Relaxed structures from a DFT study of these cases:
- an O vacancy with added NH near the interface of orthorhombic Hf0.5Zr0.5O2(100) on amorphous SiO2
- an O vacancy near the interface of orthorhombic Hf0.5Zr0.5O2(100) on amorphous SiO2

They can include metastable forms and reference structures, such as a clean host or a free molecule. Learned potentials proposed many of the starting structures, and made any amorphous part.

A periodic cell (HHf25NO173Si37Zr25, charge +1, net moment 1 μB), relaxed in r2SCAN:
262
Lattice="11.3069 0 0 0.0483 11.343 0 0 0 25.8547" pbc="T T T"
O 9.681 8.013 0.005
O 11.177 10.277 0.032
O 2.827 6.005 0.061
O 6.738 1.089 0.155
O 4.723 7.782 0.229
O 9.307 1.903 0.283
O 0.337 6.782 0.288
O 7.166 8.828 0.274
O 2.442 10.868 0.332
O 4.864 4.181 0.412
Zr 9.097 4.141 0.946
Zr 2.428 1.861 0.972
Hf 1.056 4.97 0.962
Zr 11.318 8.607 1.185
Zr 4.616 5.932 1.255
Zr 6.866 10.738 1.281
Hf 10.478 0.626 1.431
Hf 5.902 2.822 1.352
Hf 8.224 7.427 1.395
Hf 3.643 9.541 1.355
O 1.951 8.446 1.746
O 8.815 10.745 1.715
O 4.266 1.599 1.79
O 10.907 3.701 1.834
O 6.556 6.25 1.832
O 7.691 3.348 2.423
O 2.022 3.435 2.447
O 0.96 1.098 2.469
O 5.374 10.138 2.48
O 3.201 5.614 2.608
O 8.874 5.645 2.575
O 9.927 7.946 2.552
O 6.511 1.064 2.736
O 4.184 7.964 2.739
O 11.059 10.249 2.677
O 0.702 6.166 2.904
O 5.296 4.028 3.018
O 7.508 8.687 2.982
O 3.044 10.737 3.016
O 9.801 1.626 3.105
Zr 0.267 2.874 3.635
Zr 2.426 7.337 3.632
Zr 4.681 0.584 3.69
Zr 7.057 5.137 3.652
Zr 9.289 9.713 3.728
Hf 7.976 1.845 4.024
Hf 3.439 4.107 4.007
Hf 10.303 6.328 4.013
Hf 5.695 8.604 4.025
Hf 1.253 10.918 4.003
O 3.496 2.015 4.447
O 10.338 4.264 4.502
O 5.845 6.549 4.48
O 1.263 8.818 4.45
O 8.097 11.121 4.514
O 0.513 1.309 5.044
O 7.308 3.584 5.06
O 2.772 5.837 5.095
O 9.586 8.116 5.056
O 5.074 10.368 5.058
O 1.691 3.58 5.229
O 8.488 5.851 5.219
O 6.176 1.323 5.31
O 3.97 8.098 5.301
O 10.748 10.405 5.265
O 4.686 4.268 5.711
O 0.212 6.547 5.691
O 6.986 8.838 5.698
O 2.489 11.1 5.705
O 9.176 2.031 5.758
Zr 2.321 1.829 6.306
Zr 9.116 4.105 6.312
Zr 4.59 6.361 6.31
Zr 0.092 8.649 6.281
Zr 6.871 10.922 6.312
Hf 10.379 0.653 6.633
Hf 8.144 7.44 6.611
Hf 3.664 9.7 6.636
Hf 5.867 2.909 6.673
Hf 1.372 5.154 6.66
O 6.45 6.246 7.111
O 1.939 8.567 7.116
O 4.158 1.746 7.171
O 10.964 3.991 7.156
O 8.703 10.839 7.162
O 0.846 1.146 7.615
O 9.919 7.967 7.641
O 7.64 3.45 7.726
O 3.152 5.675 7.688
O 5.429 10.246 7.675
O 8.797 5.706 7.847
O 11.056 10.237 7.832
O 2.007 3.412 7.933
O 4.288 7.998 7.884
O 6.547 1.177 7.964
O 0.762 6.278 8.338
O 7.535 8.567 8.337
O 9.778 1.762 8.421
O 5.251 3.975 8.415
O 3.073 10.831 8.378
Zr 6.962 5.235 8.934
Zr 2.517 7.449 8.898
Zr 9.234 9.753 8.902
Zr 4.767 0.654 8.979
Zr 0.195 2.903 8.967
Hf 10.226 6.433 9.195
Hf 1.229 10.853 9.171
Hf 5.718 8.719 9.306
Hf 7.946 1.94 9.364
Hf 3.438 4.055 9.359
O 1.221 8.79 9.65
O 5.711 6.621 9.687
O 10.315 4.365 9.818
O 8.271 11.281 9.949
O 3.542 1.991 9.955
O 0.623 1.243 10.141
O 9.615 8.167 10.24
O 2.739 5.841 10.264
O 5.156 10.475 10.273
O 7.316 3.715 10.427
O 8.426 5.987 10.412
O 10.727 10.394 10.373
O 6.194 1.47 10.635
O 1.62 3.562 10.631
O 3.905 8.218 10.551
O 11.325 6.547 11.022
O 7.028 8.96 10.953
O 9.182 2.212 11.145
O 4.67 4.307 11.056
O 2.293 10.868 11.127
Zr 2.207 1.584 11.53
Zr 9.063 4.289 11.517
Zr 4.47 6.419 11.463
Zr 0.145 8.668 11.459
Hf 10.011 0.428 11.685
Zr 6.751 10.975 11.7
Hf 8.247 7.568 11.847
Hf 1.257 5.278 11.878
Hf 5.923 3.066 12.136
O 6.401 6.39 12.168
O 1.851 8.24 12.284
Hf 3.378 9.522 12.307
O 10.902 3.967 12.51
O 8.482 11.103 12.594
N 0.322 1.374 12.797
O 3.026 5.842 12.851
O 9.906 8.153 12.898
O 10.982 10.286 12.95
O 3.503 1.05 12.978
O 8.798 5.814 13.007
O 5.17 10.416 13.113
O 6.112 1.287 13.158
O 7.475 3.819 13.249
O 4.638 7.777 13.188
O 1.933 3.362 13.279
H 0.583 0.673 13.493
Si 0.323 2.911 13.485
O 7.31 8.308 13.539
O 4.575 3.47 13.604
Si 6.124 7.261 13.585
Si 4.811 0.535 13.807
O 0.814 5.881 13.793
Si 10.338 9.249 14.035
O 2.674 9.914 14.15
Si 7.829 5.168 14.167
Si 2.294 6.159 14.343
Si 3.196 3.562 14.403
O 6.504 6.043 14.629
O 0.314 8.712 14.84
O 11.131 2.826 14.976
O 9.211 9.608 15.134
O 2.924 4.936 15.203
O 2.571 7.489 15.19
Si 1.884 8.96 15.175
O 4.763 0.698 15.432
O 2.871 2.388 15.479
O 8.709 4.994 15.504
O 0.369 0.329 15.991
Si 11.091 1.814 16.237
Si 4.104 1.864 16.384
O 5.065 3.18 16.546
O 9.536 7.367 16.455
O 9.527 1.634 16.601
Si 9.227 8.956 16.635
Si 9.425 5.781 16.74
O 1.808 9.585 16.686
O 10.816 5.012 17.061
Si 0.565 10.509 17.152
O 7.503 3.113 17.339
O 0.574 2.612 17.394
O 7.804 9.171 17.428
O 10.468 9.699 17.394
Si 6.04 3.62 17.761
O 3.667 1.442 17.893
Si 8.707 2.206 17.869
Si 11.101 3.821 18.137
O 6.097 5.199 18.146
O 8.645 5.602 18.128
O 0.894 11.282 18.535
O 8.087 0.961 18.674
O 9.743 3.124 18.73
Si 7.087 8.948 18.895
Si 7.338 5.844 19.007
O 5.557 2.797 19.068
O 5.471 9.109 19.172
O 0.733 4.352 19.305
O 7.31 7.415 19.307
Si 4.248 1.895 19.358
O 1.335 6.945 19.691
O 7.8 9.985 19.911
Si 8.45 0.092 19.982
Si 0.319 10.955 20.01
O 4.704 0.577 20.149
O 10.074 11.277 20.101
O 0.538 9.384 20.231
Si 1.153 5.471 20.345
O 3.297 2.707 20.412
O 7.463 5.088 20.424
O 3.097 8.796 20.447
Si 1.585 8.248 20.627
Si 4.711 8.851 20.601
O 2.563 5.114 21.026
O 0.996 0.494 21.139
O 5.056 4.45 21.227
O 7.968 0.923 21.258
O 5.209 7.49 21.334
Si 3.56 3.941 21.462
O 0.039 5.572 21.528
Si 4.696 0.2 21.726
Si 6.576 4.66 21.697
O 5.105 9.98 21.701
O 1.181 7.841 22.163
O 7.196 3.296 22.275
O 3.266 0.423 22.391
Si 7.233 1.7 22.429
Si 1.696 0.676 22.563
O 5.742 1.097 22.57
O 6.527 5.827 22.836
Si 0.399 6.533 22.776
Si 5.456 7.042 22.865
O 3.419 3.659 23.063
O 1.406 2.148 23.177
O 4.051 6.588 23.539
O 1.537 5.863 23.719
O 10.397 6.774 23.676
O 1.221 10.932 23.667
O 8.099 1.435 23.779
O 6.028 8.255 23.792
Si 2.526 2.852 24.152
Si 2.727 6.675 24.45
O 2.31 8.248 24.819
O 3.322 1.735 24.994
Si 7.932 1.93 25.279
Si 10.177 6.46 25.267
Si 5.76 8.737 25.295
Si 1.127 11.106 25.254
O 1.883 3.583 25.517
O 10.667 4.803 25.526
O 7.427 3.43 25.641
O 5.162 10.19 25.723
O 0.605 1.232 25.796
O 8.629 5.923 25.813

A periodic cell (HHf25NO173Si37Zr25, charge +2), relaxed in r2SCAN:
262
Lattice="11.3069 0 0 0.0483 11.343 0 0 0 25.8547" pbc="T T T"
O 9.695 7.993 0.013
O 11.194 10.28 0.04
O 2.867 6.006 0.124
O 6.73 1.079 0.156
O 4.931 7.672 0.245
O 9.302 1.896 0.286
O 0.347 6.79 0.327
O 7.261 8.848 0.257
O 2.462 10.948 0.341
O 4.872 4.147 0.393
Zr 2.397 1.851 0.99
Zr 9.104 4.12 0.957
Hf 1.089 4.992 1.007
Hf 3.592 9.374 1.148
Zr 11.307 8.623 1.201
Hf 5.903 2.788 1.348
Zr 4.651 5.867 1.304
Zr 6.842 10.712 1.268
Hf 10.458 0.62 1.434
Hf 8.226 7.405 1.407
O 8.801 10.743 1.734
O 4.243 1.603 1.777
O 10.917 3.688 1.831
O 6.6 6.2 1.852
O 1.882 8.457 1.869
O 7.68 3.325 2.429
O 5.329 10.09 2.414
O 0.937 1.088 2.465
O 2.018 3.407 2.453
O 3.165 5.585 2.622
O 8.895 5.613 2.582
O 9.915 7.933 2.558
O 6.477 1.036 2.737
O 4.168 7.915 2.682
O 11.04 10.241 2.688
O 0.692 6.132 2.928
O 5.278 4.054 2.987
O 7.489 8.669 2.975
O 3.015 10.712 2.986
O 9.785 1.621 3.109
Zr 4.616 0.522 3.636
Zr 0.248 2.854 3.64
Zr 2.43 7.328 3.641
Zr 7.064 5.117 3.657
Zr 9.272 9.702 3.728
Hf 7.948 1.818 4.024
Hf 3.429 4.083 4.011
Hf 10.298 6.311 4.022
Hf 5.663 8.59 3.983
Hf 1.259 10.888 3.988
O 3.492 1.991 4.445
O 10.329 4.246 4.515
O 5.824 6.532 4.466
O 1.249 8.8 4.487
O 8.081 11.102 4.518
O 0.509 1.283 5.042
O 5.063 10.341 5.04
O 7.294 3.559 5.062
O 2.762 5.811 5.108
O 9.57 8.098 5.06
O 1.68 3.557 5.232
O 8.472 5.834 5.222
O 6.173 1.298 5.324
O 3.943 8.081 5.275
O 10.723 10.388 5.271
O 4.684 4.248 5.708
O 0.196 6.529 5.707
O 6.961 8.813 5.688
O 2.487 11.083 5.701
O 9.168 2.014 5.757
Zr 2.315 1.807 6.297
Zr 9.107 4.084 6.309
Zr 4.584 6.342 6.291
Zr 0.072 8.636 6.28
Zr 6.854 10.898 6.299
Hf 10.37 0.638 6.622
Hf 8.127 7.426 6.6
Hf 3.654 9.683 6.627
Hf 5.859 2.881 6.668
Hf 1.365 5.134 6.655
O 6.439 6.231 7.109
O 1.927 8.559 7.128
O 4.145 1.734 7.185
O 10.952 3.977 7.163
O 8.688 10.829 7.162
O 0.837 1.131 7.621
O 9.896 7.956 7.646
O 7.63 3.431 7.728
O 3.146 5.659 7.687
O 5.413 10.233 7.686
O 8.787 5.689 7.846
O 11.047 10.221 7.836
O 1.996 3.398 7.934
O 4.282 7.981 7.874
O 6.528 1.161 7.978
O 0.756 6.271 8.338
O 7.516 8.564 8.342
O 9.767 1.747 8.427
O 5.247 3.967 8.415
O 3.062 10.818 8.372
Zr 6.951 5.219 8.922
Zr 2.505 7.428 8.88
Zr 9.218 9.752 8.89
Zr 4.75 0.638 8.983
Zr 0.181 2.895 8.962
Hf 10.219 6.423 9.184
Hf 1.218 10.862 9.161
Hf 3.433 4.043 9.343
Hf 5.702 8.712 9.297
Hf 7.931 1.927 9.358
O 5.708 6.623 9.686
O 1.228 8.79 9.667
O 10.32 4.366 9.828
O 8.244 11.264 9.949
O 3.534 1.983 9.955
O 0.598 1.24 10.159
O 9.61 8.161 10.238
O 2.737 5.826 10.257
O 5.104 10.452 10.322
O 7.309 3.705 10.428
O 8.423 5.976 10.405
O 10.714 10.391 10.37
O 3.885 8.203 10.545
O 6.185 1.456 10.644
O 1.616 3.551 10.626
O 0.036 6.565 11.017
O 7.016 8.953 10.96
O 9.173 2.205 11.147
O 4.667 4.3 11.055
O 2.295 10.887 11.096
Zr 0.115 8.683 11.446
Zr 2.199 1.595 11.529
Zr 9.056 4.279 11.516
Zr 4.474 6.397 11.454
Hf 10.029 0.442 11.685
Zr 6.762 10.982 11.708
Hf 8.247 7.549 11.82
Hf 1.253 5.264 11.856
Hf 5.926 3.065 12.14
O 6.404 6.377 12.167
Hf 3.45 9.567 12.206
O 1.882 8.294 12.265
O 10.902 3.968 12.503
O 8.495 11.108 12.595
N 0.319 1.376 12.821
O 3.01 5.86 12.835
O 9.887 8.152 12.887
O 10.976 10.273 12.941
O 3.504 1.03 12.968
O 8.802 5.816 12.998
O 5.176 10.414 13.135
O 6.116 1.286 13.165
O 4.644 7.778 13.166
O 1.933 3.37 13.271
O 7.475 3.826 13.257
H 0.58 0.685 13.529
Si 0.321 2.922 13.492
O 7.296 8.329 13.513
O 4.569 3.467 13.6
Si 6.121 7.257 13.575
Si 4.813 0.542 13.816
O 0.806 5.909 13.775
Si 10.315 9.242 14.03
O 2.627 9.889 14.053
Si 7.848 5.173 14.174
Si 2.289 6.17 14.332
Si 3.192 3.564 14.403
O 6.53 6.067 14.633
O 0.3 8.7 14.82
O 11.136 2.885 14.984
Si 1.867 8.962 15.141
O 9.19 9.597 15.126
O 2.918 4.947 15.187
O 2.568 7.502 15.175
O 4.745 0.702 15.435
O 2.859 2.393 15.475
O 8.736 5.012 15.503
O 0.368 0.386 15.948
Si 11.088 1.866 16.241
Si 4.087 1.87 16.394
O 9.553 7.384 16.473
O 9.525 1.669 16.594
O 5.044 3.188 16.554
Si 9.233 8.971 16.644
O 1.818 9.65 16.62
Si 9.431 5.797 16.758
O 10.821 5.039 17.105
Si 0.572 10.57 17.11
O 7.484 3.116 17.338
O 0.567 2.649 17.409
O 7.818 9.18 17.444
O 10.486 9.743 17.352
Si 6.023 3.616 17.775
O 3.643 1.438 17.894
Si 8.695 2.217 17.869
O 8.617 5.605 18.12
Si 11.088 3.84 18.179
O 6.076 5.192 18.174
O 0.852 0.024 18.479
O 8.089 0.957 18.663
O 9.722 3.134 18.74
Si 7.102 8.954 18.914
Si 7.325 5.845 19.021
O 5.543 2.771 19.067
O 5.488 9.12 19.191
O 7.313 7.416 19.318
Si 4.226 1.883 19.363
O 0.687 4.35 19.381
O 1.297 6.943 19.683
O 7.835 9.987 19.92
Si 8.475 0.101 19.973
Si 0.345 10.988 19.952
O 0.561 9.408 20.053
O 10.105 11.317 20.079
O 4.665 0.561 20.156
O 3.274 2.705 20.409
O 7.469 5.089 20.436
Si 1.181 5.484 20.377
O 3.098 8.781 20.417
Si 1.563 8.28 20.562
Si 4.707 8.842 20.607
O 2.648 5.165 20.945
O 1.049 0.454 21.118
O 5.088 4.376 21.242
O 8.002 0.93 21.253
O 5.207 7.48 21.341
Si 3.566 3.952 21.436
O 0.175 5.572 21.65
Si 4.699 0.196 21.736
Si 6.596 4.641 21.712
O 5.083 9.97 21.717
O 1.082 7.99 22.095
O 7.247 3.293 22.295
O 3.289 0.451 22.442
Si 7.258 1.694 22.425
O 5.763 1.098 22.548
Si 1.707 0.657 22.559
O 6.511 5.803 22.847
Si 0.447 6.669 22.807
Si 5.483 7.054 22.877
O 3.34 3.725 23.038
O 1.394 2.123 23.185
O 4.092 6.715 23.633
O 10.402 6.805 23.68
O 1.224 10.922 23.666
O 8.105 1.408 23.785
O 1.603 6.227 23.837
O 6.165 8.248 23.758
Si 2.492 2.888 24.127
Si 2.824 6.942 24.623
O 3.353 1.819 24.992
O 2.633 8.451 25.202
Si 1.133 11.113 25.249
Si 7.927 1.917 25.277
Si 10.197 6.453 25.255
Si 5.87 8.69 25.262
O 1.847 3.603 25.5
O 10.699 4.813 25.537
O 7.43 3.418 25.648
O 5.197 10.117 25.657
O 0.596 1.24 25.785
O 8.656 5.905 25.816

A periodic cell (HHf25NO173Si37Zr25, charge +4), relaxed in r2SCAN:
262
Lattice="11.3069 0 0 0.0483 11.343 0 0 0 25.8547" pbc="T T T"
O 11.167 10.256 0.032
O 2.822 5.985 0.124
O 6.72 1.01 0.15
O 4.916 7.641 0.195
O 7.237 8.802 0.241
O 9.287 1.807 0.254
O 0.297 6.723 0.29
O 4.839 4.04 0.418
O 2.428 10.894 0.369
Zr 2.437 1.802 0.903
Zr 9.104 4.049 0.892
Hf 1.061 4.914 0.879
Hf 3.524 9.248 0.995
Zr 11.269 8.56 1.133
Zr 4.619 5.812 1.201
Hf 5.919 2.711 1.337
Zr 6.823 10.646 1.256
Hf 10.461 0.565 1.419
Hf 8.21 7.345 1.352
O 8.795 10.682 1.748
O 4.255 1.524 1.782
O 10.908 3.625 1.817
O 6.568 6.133 1.831
O 1.831 8.407 1.871
O 7.701 3.262 2.419
O 2.039 3.363 2.428
O 5.322 10.06 2.426
O 0.933 1.038 2.488
O 9.901 7.871 2.519
O 3.258 5.548 2.641
O 8.893 5.549 2.551
O 4.152 7.892 2.623
O 6.508 0.971 2.75
O 11.033 10.182 2.7
O 0.714 6.067 2.923
O 5.309 3.908 3.037
O 7.477 8.618 2.955
O 9.794 1.558 3.13
O 3 10.678 3.088
Zr 4.597 0.463 3.59
Zr 0.277 2.788 3.58
Zr 7.054 5.046 3.583
Zr 2.41 7.29 3.552
Zr 9.256 9.64 3.672
Hf 10.303 6.245 3.948
Hf 5.629 8.555 3.916
Hf 7.964 1.753 4.001
Hf 3.435 4.018 3.957
Hf 1.241 10.838 3.988
O 5.818 6.483 4.445
O 3.482 1.92 4.49
O 10.336 4.174 4.518
O 1.231 8.74 4.505
O 8.111 11.043 4.56
O 9.588 8.031 5.012
O 0.505 1.237 5.114
O 7.317 3.49 5.068
O 2.765 5.762 5.087
O 5.061 10.301 5.065
O 1.673 3.511 5.201
O 8.457 5.766 5.163
O 3.936 8.051 5.245
O 6.194 1.235 5.34
O 10.696 10.333 5.343
O 6.968 8.774 5.65
O 4.681 4.177 5.718
O 0.163 6.46 5.719
O 9.17 1.928 5.834
O 2.436 11.022 5.788
Zr 9.122 4.019 6.225
Zr 4.598 6.29 6.184
Zr 0.078 8.574 6.246
Zr 6.868 10.828 6.247
Zr 2.326 1.756 6.258
Hf 8.145 7.366 6.478
Hf 5.883 2.815 6.617
Hf 1.394 5.087 6.569
Hf 3.66 9.641 6.585
Hf 10.381 0.549 6.672
O 6.438 6.169 7.077
O 1.936 8.496 7.12
O 4.179 1.634 7.197
O 10.956 3.936 7.196
O 8.655 10.776 7.283
O 9.874 7.928 7.599
O 3.17 5.62 7.65
O 5.434 10.169 7.722
O 0.845 1.092 7.756
O 7.656 3.384 7.752
O 8.815 5.628 7.771
O 4.311 7.932 7.84
O 2.03 3.355 7.85
O 6.548 1.103 8.037
O 11.029 10.195 7.992
O 7.508 8.406 8.249
O 0.799 6.235 8.346
O 5.31 3.923 8.392
O 3.076 10.71 8.466
O 9.774 1.709 8.599
Zr 6.971 5.201 8.823
Zr 2.526 7.434 8.797
Zr 0.187 2.87 8.89
Zr 9.109 9.642 8.928
Zr 4.752 0.559 8.961
Hf 10.235 6.341 9.049
Hf 3.495 4.052 9.156
Hf 5.723 8.618 9.203
Hf 1.221 10.872 9.254
Hf 7.859 1.974 9.374
O 5.669 6.545 9.691
O 1.348 8.809 9.722
O 3.577 1.982 9.805
O 10.371 4.344 9.866
O 9.742 8.05 10.124
O 8.394 0.034 10.226
O 2.788 5.81 10.189
O 8.424 5.968 10.332
O 0.552 1.292 10.445
O 1.7 3.529 10.449
O 5.238 10.308 10.445
O 7.23 3.733 10.461
O 3.918 8.148 10.564
O 7.423 9.136 10.57
O 10.843 10.322 10.599
O 6.181 1.352 10.669
O 0.066 6.522 11.041
O 4.569 4.249 11.071
O 2.568 11.096 11.193
O 9.035 2.316 11.283
Hf 10.065 0.653 11.438
Zr 0.196 8.54 11.418
Zr 2.453 1.821 11.504
Zr 9.038 4.358 11.528
Hf 1.332 5.159 11.536
Zr 4.476 6.332 11.468
Hf 8.294 7.616 11.622
Zr 6.815 10.872 11.679
O 6.426 6.648 12.082
Hf 3.543 9.543 12.113
Hf 5.928 3.066 12.159
O 10.994 3.994 12.418
O 1.847 8.597 12.383
O 9.783 8.501 12.709
O 4.091 1.692 12.772
O 2.658 6.127 12.752
O 8.9 6.008 12.944
O 9.178 10.95 12.919
O 7.119 8.836 13.052
O 5.064 10.643 13.085
O 0.14 0.663 13.165
N 1.355 0.827 13.176
O 6.521 1.28 13.217
O 7.457 4.091 13.205
O 4.579 7.866 13.192
O 2.03 3.584 13.256
Si 6.156 7.603 13.44
O 4.789 3.981 13.639
Si 5.065 0.779 13.777
Si 0.446 3.931 13.841
Si 9.721 9.697 13.851
Si 7.89 5.425 14.127
H 2.195 11.096 14.09
O 0.635 5.513 14.19
Si 2.103 6.283 14.321
O 11.307 9.595 14.271
O 2.601 10.171 14.262
Si 3.391 3.862 14.387
O 6.745 6.551 14.541
O 11.175 2.805 14.742
O 1.901 7.715 14.937
Si 1.431 9.26 15.009
O 3.047 5.271 15.131
O 8.773 9.521 15.118
O 4.829 0.933 15.364
O 3.002 2.66 15.388
O 8.723 5.158 15.473
O 0.254 0.472 15.96
Si 11.055 1.981 16.144
Si 4.159 2.066 16.375
O 9.486 1.925 16.462
O 9.57 7.476 16.479
O 5.11 3.369 16.583
Si 8.977 8.983 16.65
O 1.303 9.592 16.579
Si 9.402 5.896 16.79
O 10.796 5.124 17.074
Si 0.233 10.678 17.143
O 0.606 2.805 17.221
O 10.093 9.956 17.306
O 7.52 3.245 17.434
O 7.557 9.043 17.428
O 3.651 1.556 17.818
Si 8.745 2.314 17.855
Si 6.055 3.72 17.867
Si 11.143 3.915 18.128
O 8.598 5.721 18.149
O 6.078 5.283 18.292
O 0.518 0.134 18.497
O 8.256 0.966 18.562
O 9.818 3.177 18.72
Si 6.934 8.932 18.951
O 5.561 2.775 19.071
Si 7.345 5.91 19.137
O 5.319 8.993 19.173
Si 4.22 1.911 19.337
O 0.795 4.368 19.3
O 7.323 7.47 19.497
O 1.288 6.931 19.667
O 7.587 10.111 19.825
Si 8.378 0.133 19.944
O 0.525 9.398 19.904
Si 0.185 10.958 19.998
O 4.619 0.548 20.076
O 9.941 11.127 20.28
O 3.275 2.73 20.378
Si 1.212 5.476 20.37
O 7.524 5.073 20.498
Si 1.464 8.28 20.547
O 2.991 8.8 20.5
Si 4.596 8.796 20.632
O 2.668 5.177 20.969
O 0.935 0.418 21.124
O 7.867 1.084 21.116
O 5.108 4.379 21.221
Si 3.587 3.953 21.435
O 5.096 7.436 21.356
O 0.17 5.526 21.611
Si 4.649 0.178 21.665
O 5.062 9.96 21.663
Si 6.597 4.646 21.757
O 0.889 8.004 22.046
O 3.225 0.41 22.337
Si 7.181 1.704 22.405
O 7.2 3.307 22.399
Si 1.658 0.635 22.535
O 5.688 1.098 22.494
Si 0.37 6.641 22.772
O 6.486 5.818 22.869
Si 5.42 7.034 22.885
O 3.376 3.672 23.026
O 1.378 2.113 23.141
O 10.324 6.714 23.646
O 8.042 1.319 23.739
O 4.061 6.664 23.671
O 6.118 8.259 23.712
O 1.207 10.904 23.662
O 1.552 6.255 23.799
Si 2.507 2.824 24.091
Si 2.768 6.929 24.623
O 3.309 1.707 24.941
Si 7.911 1.832 25.237
Si 10.151 6.391 25.228
O 2.603 8.456 25.158
Si 5.858 8.673 25.223
Si 1.123 11.079 25.242
O 1.866 3.549 25.459
O 10.661 4.734 25.486
O 7.422 3.337 25.627
O 5.186 10.089 25.65
O 0.588 1.202 25.8
O 8.615 5.842 25.797
O 9.651 7.945 25.824
